First-principles data

Calculations on trigonal BaSrS2O8 [No. 164] with r2SCAN yield an a of 5.411 angstrom, a unit cell dimension c of 8.032 angstrom, a mass density of 3.401 g/cc, a mean nearest-neighbour (NN) spacing of 1.674 angstrom and an average distance between S and its 4 nearest neighbours of 1.480 angstrom. Calculations on ScSbO4 [Cmmm] (-1% biaxial strain in the (010) plane) with r2SCAN yield an a of 6.545 angstrom, a b-axis length of 6.913 angstrom, a unit cell dimension c of 3.107 angstrom, a mass density of 5.450 g/cc, a mean nearest-neighbour (NN) spacing of 1.982 angstrom and a minimum distance from O to its nearest neighbors of 1.932 angstrom. Calculations on tetragonal Hf3TiPd2 [No. 99] (-2.4% biaxial strain in the (001) plane) with r2SCAN yield an a of 3.145 angstrom, a unit cell dimension c of 11.10 angstrom, a mass density of 12.04 g/cc, a mean nearest-neighbour (NN) spacing of 2.830 angstrom, a minimum distance from Hf to its nearest neighbors of 2.872 angstrom and a longest Hf bond length in the first coordination shell of 3.669 angstrom. Calculations on LiCa4B3N6 [Im-3m] with r2SCAN yield an a of 7.085 angstrom, a mass density of 2.649 g/cc and a mean nearest-neighbour (NN) spacing of 1.741 angstrom. Measurements on LiCa4B3N6 (Im-3m) find a = 7.105 Å (cubic) and a density of 2.615 g/cm³ (cubic, X-ray density). With r2SCAN, we obtain for tetragonal BeZnTe2 [No. 115] (+1.6% uniaxial strain along [110]) an a of 4.176 angstrom, a unit cell dimension c of 5.894 angstrom, a mass density of 5.325 g/cc, a mean nearest-neighbour (NN) spacing of 2.523 angstrom, a minimum distance from Te to its nearest neighbors of 2.489 angstrom and a longest Te bond length in the first coordination shell of 2.626 angstrom. With r2SCAN, we obtain for trigonal HfTaGaC [No. 164] an a of 3.194 angstrom, a unit cell dimension c of 13.71 angstrom, a mass density of 12.10 g/cc, a mean nearest-neighbour (NN) spacing of 2.371 angstrom, a minimum distance from Hf to its nearest neighbors of 2.239 angstrom and a longest Hf bond length in the first coordination shell of 2.239 angstrom. Calculations on rhombohedral CsNa2P [No. 160] with r2SCAN yield an a of 4.979 angstrom, a unit cell dimension c of 19.52 angstrom, a mass density of 2.494 g/cc and a mean nearest-neighbour (NN) spacing of 3.038 angstrom. Calculations on CdAlAsSe [R3m] with r2SCAN yield an a of 4.120 angstrom, a unit cell dimension c of 20.73 angstrom, a mass density of 4.794 g/cc, a mean nearest-neighbour (NN) spacing of 2.483 angstrom and an average distance between As and its 4 nearest neighbours of 2.515 angstrom.